- CaCl6CsSb (space group P312, no. 149): PBEsol theoretical widest gap near the Fermi level 3.513 eV, theoretical gap between filled and empty levels 3.513 eV
- Al4As8Ga3In (space group C2, no. 5), neutral antisite gallium on the aluminum sublattice (GaAl) (site 3 of 3), 32 atoms/cell: HSE06 theoretical widest gap near the Fermi level 1.615 eV, theoretical gap between filled and empty levels 1.615 eV